zircon-type ZrSiO4, Ni_i defect by HSE06 hybrid DFT (remark: a lower state may be missing; this method missed its lab check) => highest stable charge state 3 e
α-cristobalite SiO2(101) surface with 4.9 single silanol groups per nm², band of the O-H stretch of weakly hydrogen-bonded OH bonded to Si (the lower in wavenumber of 2 such; 2 modes per cell) at the reacting site after the step O-H* + RuCpEt(CO)2 → O-Ru(C5H5)(CO)2* + C2H6, lateral cell size 1.6 nm² by GGA-PBEsol (remark: such values missed their lab check in r2SCAN+rVV10; the product may have lower forms) => mean harmonic wavenumber weighted by IR intensity 3590 cm^-1